According to r2SCAN meta-GGA, Ba4O10Zr3 (I4/mmm) has a r2SCAN E_g w/o SOC of 3.73 eV.
At the r2SCAN meta-GGA level, La12Ni6Zn (Im-3) shows a bulk elastic modulus of 38 GPa.
At the r²SCAN+U level, Br5Ce4Ir (C2/m) shows a V/N of 34 Å3/atom.
According to r2SCAN meta-GGA, BiF11La2 (Ibam) has an EFG tensor eigenvalue V_zz for La of 27.5 ×10²¹ V/m², a η of the EFG at La of 0.88, a magnitude of e²qQ/h at the La site of 137 MHz, a position of the highest-frequency peak in the lanthanum NQR spectrum of 27.0 MHz, an EFG tensor eigenvalue V_zz for Bi of 14.0 ×10²¹ V/m² and a η of the EFG at Bi of 0.11.